Simulation summary

Task: estimate the DFT-r2SCAN result for tetragonal Sr$_{2}$HfPt$_{4}$Ga$_{3}$ in P$\bar{4}$m2.
Answer: principal EFG component V$_{zz}$ at the Hf site 9.60 ×10²¹ V/m²